Formula; System; Theory; Remark; Result
cation–anion codoped Pca2₁ HfO2 (Y on 6.25% of cation sites, F on 3.12% of anion sites); fully relaxed, one Hf30Y2O62F2 SQS, lowest unconstrained polarization switching pathway found for 32 f.u.; r2SCAN+rVV10; -; "volume per cation site (at the transition state) 33.26 Å³; calculated band gap (at the transition state) 5.0 eV"
ZrO2 in the tetragonal P42/nmc phase with 37.5% titanium substitution on the cation sublattice; zero stress, one Zr20Ti12O64 special quasirandom structure (SQS); r2SCAN+rVV10; the tetragonal cell is distorted, and is tetragonal only on average; volume per cation site 32.64 Å³
polar orthorhombic (Pca21) ZrO2 with Ce on 6.25% of the cation sites; ε = +3% (biaxial), (111) film, Zr30Ce2O64 SQS supercell, uniform P reversal along the tetragonal-mediated path; r2SCAN+rVV10; the tetragonal structure is distorted; "volume per cation site (at the transition state) 35.41 Å³; calculated band gap (at the transition state) 2.4 eV"
polar orthorhombic (Pca21) HfO2 with In on 3.12% of the cation sites and Nb on 3.12% of the cation sites; at zero stress, one Hf30InNbO64 SQS realization, spatially uniform switching, roles of polar and spacer layers exchanged; r2SCAN+rVV10; -; "volume per cation site (at the transition state) 35.17 Å³; calculated band gap (at the transition state) 4.0 eV"
wurtzite Al0.75Sc0.25N with Zn on 8.33% of the cation sites and O on 8.33% of the anion sites; stress-free, one quasi-random Al32Sc12Zn4N44O4 cell; r2SCAN+rVV10; -; "volume per cation site 22.62 Å³; c/a ratio 1.554; mean internal parameter u 0.3912"
polar orthorhombic (Pca21) HfO2 with Y on 6.25% of the cation sites, Sc on 6.25% of the cation sites and compensating vacancies on 3.12% of the O sites; stress-free, one quasi-random Hf28Y2Sc2O62 cell, uniform polarization reversal through the tetragonal structure; r2SCAN+rVV10; -; "volume per cation site (at the transition state) 33.29 Å³; calculated band gap (at the transition state) 4.6 eV"
polar orthorhombic (Pca21) Hf0.5Zr0.5O2 with Co on 3.12% of the cation sites and compensating vacancies on 1.56% of the O sites; zero pressure, single Zr16Hf15CoO63 SQS realization, uniform (no nucleation or domain walls) switching via Pbcm with through-plane O displacement past the cations; r2SCAN+rVV10; -; "volume per cation site (at the transition state) 32.74 Å³; calculated band gap (at the transition state) 2.0 eV"
polar orthorhombic (Pca21) HfO2 with Mg on 3.12% of the cation sites and compensating vacancies on 1.56% of the O sites; (001) film, -3% biaxial strain, Hf31MgO63 SQS cell, homogeneous polarization switching via Pbcm with O crossing the cation planes; r2SCAN+rVV10; -; "volume per cation site (at the transition state) 31.82 Å³; calculated band gap (at the transition state) 4.4 eV"
wurtzite-type AlN with gadolinium substituted on 41.7% of the cation sites; zero pressure, single Al28Gd20N48 SQS realization, uniform (no nucleation or domain walls) switching through the layered hexagonal structure; r2SCAN+rVV10; 4f levels left out; "volume per cation site (at the transition state) 26.60 Å³; c/a ratio (at the transition state) 1.313; calculated band gap (at the transition state) 1.4 eV"
antipolar orthorhombic (Pbca) HfO2; clamped to the polar phase's (011) plane at +3% biaxial strain, in its own lowest orientation; r2SCAN+rVV10; -; "volume per cation site 34.14 Å³; mean in-plane stress (positive if tensile) 13.1 GPa"
tetragonal (P42/nmc) ZrO2 with Sc on 6.25% of the cation sites and compensating vacancies on 1.56% of the O sites; clamped to the polar phase's (111) plane at -2% biaxial strain, in its own lowest orientation, one quasi-random Zr30Sc2O63 cell; r2SCAN+rVV10; -; "volume per cation site 33.26 Å³; mean in-plane stress (positive if tensile) -2.3 GPa"
tetragonal P42/nmc HfO2 with Gd substituting 6.25% of the cation sites and charge-compensating vacancies on 1.56% of the O sites; epitaxial constraint: polar phase (001), biaxial strain +2%, orientation of lowest energy for this phase, 1 SQS, Hf30Gd2O63; r2SCAN+rVV10; the tetragonal cell is distorted, and is tetragonal only on average; "volume per cation site 34.83 Å³; mean in-plane stress (positive if tensile) 3.3 GPa"
wurtzite GaN with B on 8.33% of the cation sites; stress-free, one quasi-random Ga44B4N48 cell, lowest unconstrained path found for polarization reversal in 48 formula units; r2SCAN+rVV10; -; "volume per cation site (at the transition state) 22.14 Å³; c/a ratio (at the transition state) 1.656; calculated band gap (at the transition state) 2.4 eV"
(Gd, Ge)-codoped HfO2 in the antipolar Pbca structure (12.5% and 6.25% cation substitution, respectively, with compensating vacancies at 3.12% of O sites); zero stress, one Hf26Gd4Ge2O62 special quasirandom structure (SQS); r2SCAN+rVV10; a more distorted form of the stress-free antipolar phase is lower; volume per cation site 33.62 Å³
zinc-blende-type AlN alloyed with Be and Hf at cation fractions of 4.17% and 4.17%, respectively; zero stress, one Al44Be2Hf2N48 special quasirandom structure (SQS); r2SCAN+rVV10; -; volume per cation site 20.96 Å³
polar orthorhombic (Pca21) HfO2 with Ce on 37.5% of the cation sites; fully relaxed, one Hf20Ce12O64 SQS, lowest unconstrained polarization switching pathway found for 32 f.u.; r2SCAN+rVV10; the polar phase is strongly distorted; "volume per cation site (at the transition state) 36.09 Å³; calculated band gap (at the transition state) 2.2 eV"
wurtzite AlN with In on 25% of the cation sites, with the dopants confined to every second basal plane; stress-free, Al36In12N48 cell; r2SCAN+rVV10; -; "volume per cation site 23.09 Å³; c/a ratio 1.620; mean internal parameter u 0.3775"
vacancy-compensated N-doped tetragonal HfO2 (P42/nmc), with N on 3.12% of anion sites and vacancies on 1.56% of O sites; coherent with the polar phase's (111) plane at -2% biaxial strain, in its own energetically preferred orientation, Hf32O61N2 simulation cell; r2SCAN+rVV10; the tetragonal cell is distorted, and is tetragonal only on average; "volume per cation site 33.14 Å³; mean in-plane stress (positive if tensile) -0.9 GPa"
layered hexagonal (held flat) Al0.83Sc0.17N with La on 8.33% of the cation sites; stress-free, one quasi-random Al36Sc8La4N48 cell; r2SCAN+rVV10; -; "volume per cation site 22.42 Å³; c/a ratio 1.260"
antipolar orthorhombic (Pbca) HfO2 with Pb on 9.38% of the cation sites and compensating vacancies on 4.69% of the O sites; stress-free, one quasi-random Hf29Pb3O61 cell; r2SCAN+rVV10; -; volume per cation site 33.86 Å³
polar orthorhombic (Pca21) HfO2 with Sn on 3.12% of the cation sites; zero stress, one Hf31SnO64 special quasirandom structure (SQS); r2SCAN+rVV10; -; "volume per cation site 33.11 Å³; mean polar displacement of the anions from their fluorite sites 0.284 Å"
Y/Ta-codoped Hf0.5Zr0.5O2 in the antipolar Pbca phase, 12.5 cation% Y and 12.5 cation% Ta; zero stress, one Hf12Zr12Y4Ta4O64 special quasirandom structure (SQS); r2SCAN+rVV10; -; volume per cation site 33.55 Å³
wurtzite-type GaN with scandium substituted on 50% of the cation sites; (0001) film, -2% epitaxial strain, one Ga24Sc24N48 SQS supercell; r2SCAN+rVV10; -; "volume per cation site 25.03 Å³; c/a ratio 1.586; mean internal parameter u 0.3860; mean in-plane stress (positive if tensile) -4.4 GPa"
polar orthorhombic (Pca21) ZrO2 with Gd on 6.25% of the cation sites and compensating vacancies on 1.56% of the O sites; clamped to the polar phase's (111) plane at +2% biaxial strain, in its own lowest orientation, one quasi-random Zr30Gd2O63 cell; r2SCAN+rVV10; -; "volume per cation site 35.17 Å³; mean in-plane stress (positive if tensile) 6.2 GPa"